First-principles data

- BaNd<sub>2</sub>Ti<sub>3</sub>O<sub>10</sub> in P2<sub>1</sub>/m, monoclinic: DFT (r2SCAN) (remark: it relaxed far from the starting structure) high-frequency dielectric constant 4.89
- Sr<sub>2</sub>YNbO<sub>6</sub> in P2<sub>1</sub>/c, monoclinic, using r2SCAN+D4 cell and atomic positions: DFT (r2SCAN) high-frequency dielectric constant 4.23